TiTaWRu [P4mm] by r²SCAN → theoretical band gap including spin-orbit coupling 0.00 eV